Calculations on the (100) face of OsCs2Cl5Br (I4mm) (thickness t = 10.9 Å) with HSE06 yield an electron affinity χ of 4.93 eV.
Calculations on the (010) face of ordered AlAs0.4Sb0.6 (Cm) (thickness t = 4.2 Å) with PBEsol yield an electron affinity χ of 3.80 eV.
Calculations on a sheet of Sn2Mo2S5Se3 (Cm) (2 layers) with rVV10 (remark: doubtful) yield an electron affinity χ of 5.20 eV.
Calculations on the (010) face of lead cadmium selenide PbCd2Se3 (C2/c) (thickness t = 12.3 Å) with TM yield an electron affinity χ of 3.93 eV.
Calculations on the (001) surface of RbSnCl3 (P21/m) (7.8 Å film) with PBEsol yield an electron affinity χ of 2.07 eV.
Calculations on a nanosheet of strontium magnesium iodide SrMg2I6 (C2/m) (layer number N = 1) with HSE06+D3 yield an electron affinity χ of 2.58 eV.
Calculations on the (001) face of NaAsS2 (C2/c) (thickness t = 11.0 Å) with rSCAN yield an electron affinity χ of 3.94 eV.
With r2SCAN, we obtain for the (11-20) face of scandium indium gallium nitride ScIn3GaN5 (R3m) (thickness t = 5.2 Å) an electron affinity χ of 3.99 eV.
With r2SCAN, we obtain for the (100) face of GaIn5As2Sb4 (C2) (thickness t = 13.4 Å) an electron affinity χ of 4.28 eV.
With r2SCAN, we obtain for the (11-20) surface of KCaSbI6 (P312) (15.7 Å film) an electron affinity χ of 4.09 eV.
With TASK, we obtain for the (110) face of aluminum selenide Al2Se3 (Imm2) (thickness t = 10.9 Å) an electron affinity χ of 3.39 eV.
With SG4, we obtain for the (100) face of rubidium gallium iodide Rb4GaI5 (I4) (thickness t = 5.6 Å) an electron affinity χ of 2.06 eV.